At the r²SCAN level, the defect formed when N substituted on the Nb site rearranges in Nb$_{3}$Al (triniobium aluminide) in No. 223 (remark: the lattice has imaginary phonons in one or more functionals; a host atom left its site as it relaxed; may depend on the cell's size) shows a relaxation volume (216-site supercell) of -7.7 Å³, a distance from the defect atom to the nearest Al atom of 1.97 Å, a distance from the N defect atom to the center of the site where it began of 1.30 Å and a Bader charge of the N defect atom of -1.87 e. At the HSE06 level, the Ca$_{\mathrm{Al}}$–Zn$_{\mathrm{Al}}$ complex in wurtzite aluminium nitride in No. 186 (charge +1, spin 3/2, about Cs symmetry, nucleus: Al with 4 N at 1.85 to 1.95 Å, 1.95 Å from the atom with the most spin, mean of 2 alike) (remark: a state with opposed spins is lower; the ground state is unsure) shows a quadrupole coupling eQVzz/h of ²⁷Al of 10.8 MHz, a field-gradient asymmetry η of 0.25, a net spin on the atom (in its Voronoi cell) of -0.002 electrons, a net s spin on the atom (in its PAW sphere) of -0.002 electrons, a net p spin on the atom (in its PAW sphere) of -0.005 electrons and a net d spin on the atom (in its PAW sphere) of 0.003 electrons.